DFT results

* C9H15NO8 (space group P21): r²SCAN+rVV10 average electron effective mass 3.30 m0
* NbS2ICl (space group P-1, no. 2): r²SCAN+rVV10 average electron effective mass 1.30 m0
* PbCd6O8 (space group Fm-3m, no. 225): r2SCAN average electron effective mass 0.19 m0
* LaTiOsO6 (space group P312, no. 149): r2SCAN average electron effective mass 20.00 m0
* C7H5N3OS (space group P2_1/c, no. 14): r²SCAN+rVV10 average electron effective mass 4.50 m0
* K2TiCl4F (space group P4/mmm, no. 123): r²SCAN+U+rVV10 average electron effective mass 9.70 m0
* Ba4NpZr3O12 (space group Im-3m, no. 229): r2SCAN average electron effective mass 16.00 m0
* Rb2TeI4Br2 (space group C2/m): r²SCAN+rVV10 average electron effective mass 0.40 m0